First-principles data

- TiCo2Si, thin (110)-oriented layer, ~8 Å thick, outermost Co replaced by Ni: PBEsol DOS within ~0.2 eV of E_F 0.759 states/eV per atom, spin polarisation of the electronic states near the Fermi level 13.18 %